Within rev-vdW-DF2//r2SCAN+rVV10, the etch step *CoCl2 + *Cl → CoCl3(g) (the Co is an adatom, and takes Cl from the terrace) on (0001) surface of cobalt carrying 7.1 Cl per nm² on the terrace (A = 0.84 nm² per surface cell) (remark: not checked against measurements) is found to have a barrier height of 0.22 eV.